Si2CGe in P3m1, (11-20) surface, 8.6 Å film by DFT (LDA) → surface energy 0.41 J/m²
SbSeI in P2$_1$/c, neutral Se on the I site, 36 atoms per supercell by PBE+D3(BJ) (remark: doubtful: the moment doesn't fit the electron count, so bands are partly filled on this k-mesh) → net spin moment of the cell 0.507 μB, largest spin moment on one atom 0.132 μB
BiSb$_3$Se$_3$Te$_3$ in Cm, neutral vacancy on the Sb sublattice (site 2 of 3), 30 atoms per supercell by rev-vdW-DF2 (remark: doubtful: the moment doesn't fit the electron count, so bands are partly filled on this k-mesh) → net spin moment of the cell 0.768 μB, largest spin moment on one atom 0.061 μB
GaAl$_2$P$_3$ in Imm2 by DFT-r2SCAN → bulk modulus 90 GPa
SnGe$_6$Pb in P3m1 by PW91 → density of states within about 0.4 eV of the Fermi level 0.117 states/eV per atom
Sn$_5$S$_3$Se$_7$ in Cm, sheet, 1-layer slab by HSE06@PBE (remark: doubtful) → electron affinity 5.04 eV
SiO2, (001) film, about 9 Å thick, with Se for the outermost O by DFT-PBE → electron affinity 4.05 eV
InAlN$_2$(100) surface in Pmn2$_1$, film 9.9 angstroms in thickness by HSE06@PBE → computed smallest direct gap 2.461 eV [observed: Al0.5In0.5N (alloy, wurtzite, P63mc): optical gap 2.56 eV (film, sputtered on sapphire, degenerate n-type 10^20-10^21 cm-3, Burstein-Moss shifted)]
Ga$_2$AlAs$_3$ in Cc by MACE-MPA-0 (machine-learned potential) → volume 23.6 Å³ per atom
Nb$_2$AsP(010) surface in Imm2, film 6.9 angstroms in thickness by PET-MAD-S 1.6 (machine-learned potential) → surface energy 2.49 J/m²
HfSTe in P3m1, sheet, number of layers: 4 by PBE+D3(BJ) (remark: doubtful) → work function 4.79 eV
Sn$_3$SiO$_8$ in Cmmm by DFT-PBE → lattice constant a 6.607 Å, lattice constant b 6.622 Å, lattice constant c 6.229 Å
Co2FeSi in Fm-3m, neutral Fe vacancy, 32-atom cell by revPBE (remark: doubtful) → density of states within about 0.4 eV of the Fermi level 0.605 states/eV per atom, spin polarisation near the Fermi level -27.88 %
Mg$_3$ZnO$_4$ in Pm$\bar{3}$m by DFT-PBE → static dielectric constant 13.8
Mo1 P4 Ta2 W1 in Cm, neutral Mo-on-Ta antisite defect (Mo_{Ta}) (site 1 of 2), vs. pure elements, 24 atoms/cell by DFT-r2SCAN → formation energy 0.65 eV
delta′-Ti$_2$N, neutral vacancy on the N sublattice, Ti-rich limit, 30-atom supercell by DFT-PBEsol (remark: doubtful: it includes the strain energy of another functional's geometry) → formation energy 0.62 eV